formula  functional  remark  result
a-Ge-Se-Ga-S (33 at.% Se, 24 at.% Ga and 7 at.% S, balance Ge)  r2SCAN with HSE06's shift  a learned potential made the glass; this method failed a lab check: Tauc gap, between like materials  calculated Tauc gap 0.982 eV
amorphous Si74Sc26 oxynitride with 9% N  r²SCAN  a learned potential made the glass  energy of formation -2.891 eV atom⁻¹
amorphous aluminum zinc sodium silicon oxide (Al0.57Zn0.19Na0.14Si0.1O1.315)  r2SCAN with HSE06's shift  a learned potential made the glass  calculated Tauc gap 4.61 eV; index of refraction (n) for 633 nm light 1.655
amorphous gallium aluminum tin oxide (Ga0.6Al0.22Sn0.18O1.59)  r2SCAN with HSE06's shift  a learned potential made the glass  index of refraction (n) for 633 nm light 1.888
a-SiC0.076N0.439 (mass density 2.578 g cm⁻³)  r2SCAN+rVV10  a learned potential made the glass  tensile modulus 167 GPa; avg. bond length 2.035 Å; formation energy E_f -0.349 eV atom⁻¹; pressure P -2.6 GPa
a-Al20.6Si14.4La6.2O38.2N20.6  HSE06  a learned potential made the glass  calculated band gap including tail states 4.25 eV
amorphous silicon niobium tantalum lead oxide (Si0.34Nb0.33Ta0.28Pb0.05O2.255)  r2SCAN+rVV10  a learned potential made the glass  mass per unit volume 4.599 g/cc; tensile modulus 63.1 GPa; cation coordination number (mean) 4.90; avg. bond length 1.881 Å; formation energy E_f -2.87 eV atom⁻¹
amorphous Nb27Te73 oxide  r2SCAN+rVV10  a learned potential made the glass  mass per unit volume 5.319 g/cc; tensile modulus 56.0 GPa; cation coordination number (mean) 4.47; avg. bond length 1.964 Å; formation energy E_f -1.62 eV atom⁻¹
amorphous hafnium silicon strontium oxide (Hf0.65Si0.19Sr0.16O1.84)  r²SCAN  a learned potential made the glass  DC dielectric constant 13.5
amorphous Zn67Ge25Ga8 oxide  r²SCAN  a learned potential made the glass  DC dielectric constant 10.8
a-Si-Ta-O (cation ratio Si:Ta = 80:20)  a learned potential  -  density (d) 3.171 g/cc; atom density 64.11 atoms/nm³; mean coordination number (CN) of cations 4.224
amorphous In17Sb12Te63Se8  r2SCAN with HSE06's shift  a learned potential made the glass; this method failed a lab check: Tauc gap, between like materials  calculated Tauc gap 0.650 eV
amorphous tantalum lead silicon oxide (Ta0.6Pb0.33Si0.07O1.97)  r2SCAN+rVV10  a learned potential made the glass  mass per unit volume 7.319 g/cc; tensile modulus 53.1 GPa; cation coordination number (mean) 5.37; avg. bond length 2.120 Å; formation energy E_f -2.66 eV atom⁻¹
a-Se-Ga-Si (17 at.% Ga and 12 at.% Si, balance Se)  r2SCAN with HSE06's shift  a learned potential made the glass  index of refraction (n) for 1550 nm light 2.396
amorphous gallium zinc oxide (Ga0.73Zn0.27O1.365)  r2SCAN+rVV10  a learned potential made the glass  mass per unit volume 5.204 g/cc; tensile modulus 98.9 GPa; cation coordination number (mean) 4.44; avg. bond length 1.911 Å; formation energy E_f -1.90 eV atom⁻¹
amorphous aluminum tantalum hafnium lanthanum oxide (Al0.31Ta0.26Hf0.23La0.2O1.875)  r2SCAN+rVV10  a learned potential made the glass  mass per unit volume 6.775 g/cc; tensile modulus 102 GPa; cation coordination number (mean) 5.79; avg. bond length 2.106 Å; formation energy E_f -3.41 eV atom⁻¹